Calculated properties

compound & space group & method & resistivity rise at 300 K [% per K] & resistivity at 77 K [μΩ cm] & resistivity of 8nm wire along best of three axes at 300 K [μΩ cm] & current weighted mean free path at 300 K [nm] & Drude lifetime at 300 K [fs] & electronic thermal conductivity by Wiedemann Franz at 300 K [W/(m K)] \\
\hline
ZrCu$_2$P$_2$ & P$\bar{3}$m1, #164 & r2SCAN meta-GGA & 0.39 & 2.7 & 47 & 20 & 30 & 33 \\